At the r2SCAN+rVV10 with PBEsol's Born charges and ε∞ level, rutile TiO2 with 4 interstitial H and 1 Ti vacancy in 16 formula units (energetically most favorable arrangement found, no external stress, P1 space group, axes of the rutile parent cell with a ≤ b, single-domain fixed-cell response at 0 K) (remark: this method missed its lab check; the rutile cell can't hold a distortion that may lower it; functionals disagree over twofold along one direction; the cell is polar, so this may be a frozen ferroelectric's response; undoped rutile TiO2 comes out much too soft) shows an average static dielectric constant of 209, a static dielectric constant ε$_{0}$ in the a direction of 180, a zero-frequency dielectric constant for E ∥ b of 175 and a zero-frequency relative permittivity for E ∥ c of 272.